| compound | system | method | remark | core-level Hf 4f7/2 binding-energy shift (relative to the substrate's own line) [eV] |
|---|---|---|---|---|
| bare monoclinic HfO2(001) | surface Hf atom (bonded to 4 O and 2 H; 0.9 Å below the adsorbate-free surface's top heavy atom) beside reacted SiH3(NiPr2) (split into C6H16NSi (on Hf and O) and H (on Hf)), coverage 0.95 per nm² | PBEsol ΔSCF on r2SCAN+rVV10 geometries | its lab check passed, but had no case like this; the surface is metastable, as it has a lower form; other products may be lower; less sure for a transition metal in a compound | -0.13 |